formula  case  theory  remark  smallest bond length d(Ru–Ru) [angstrom]  length of the longest ruthenium–ruthenium bond [angstrom]  Ru–As(ads) bond length [angstrom]
bare Ru(0001) surface  surface Ru atom (bonded to 9 Ru, and to As of the adsorbate; 0.1 Å above the adsorbate-free surface's top heavy atom) beside intact adsorbed AsH3, adsorbate coverage of 0.99 per nm²  r²SCAN+rVV10  at best metastable, as a reacted form is lower  2.63  2.72  2.42